With B3LYP, we obtain for Ba1 Ge1 H1 Sc1 (P-6m2) (remark: doubtful: the step to a band edge, which was taken from another method's bands, may not hold here) a computed smallest direct gap of 1.030 eV. With rev-vdW-DF2, we obtain for Ge2 S1 Te1 (R3m) a computed smallest direct gap of 0.604 eV.